First-principles data

DFT-r2SCAN run on interstitial H near the interface of nitrided SiO2 on Si(110), 9.4 Å deep on the Si side of interface 1, 2 Si bonds for q = +1, 1 Si bonds for q = -1, E_F = E_VBM(Si), μ from H2 molecules (remark: one site in one model; its depth differs with its charge; not checked against measurements) finished: E^f (q = -1) = 2.17 eV
r2SCAN+rVV10//rev-vdW-DF2 run on NH2 adsorbed on (112)-oriented, Si-terminated tetragonal WSi2 after prior adsorption of 7.2 N atoms/nm², supercell area of 1.24 nm² (remark: the same calculation in rev-vdW-DF2 missed its lab check on clean surfaces; the surface itself rearranges) finished: formation energy relative to NH3(g) and H2(g) = -1.29 eV, ΔΔE_ads vs. clean surface (positive = weaker binding) = -0.11 eV